First-principles data

scalar-relativistic r2SCAN run on Si + Hf system (two neutral atoms in free space), screened-to-unscreened ratio of the internuclear potential, for the lowest state found (remark: not checked against measurements; lacks spin-orbit coupling, which matters here) finished: φ(r = 1.5 Å) = 0.00123, φ(r = 1.6 Å) = 0.000766, φ(r = 1.8 Å) = 0.000122, φ(r = 2 Å) = -0.000243, φ(r = 2.2 Å) = -0.000415
ωB97M-V//ωB97X-D3(BJ) run on gaseous Ga(acac), name: (acetylacetonato)gallium (remark: not checked against measurements) finished: vertical ionization potential = 8.65 eV, first adiabatic ionization energy = 7.99 eV, adiabatic electron affinity (AEA) = 0.18 eV, VDE of the anion = 0.54 eV